wurtzite zinc selenide, -1% equibiaxial strain in (0001)
functional: GGA-PBEsol
theoretical lowest direct band-gap energy E_dir: 1.080 eV
measured: unstrained ZnSe (wurtzite, P63mc): band gap 2.8 eV (0 K, direct)

Hf3ZrO8 in P-4m2
functional: HSE06@PBE
theoretical band gap: 6.33 eV

Cr3S4, nanosheet
functional: GGA-PBEsol
net magnetization: 1.33 μB per atom

MnIrNiIn in F-43m, #216
functional: PET-OMat-S (machine-learned potential)
E_f: -0.10 eV per atom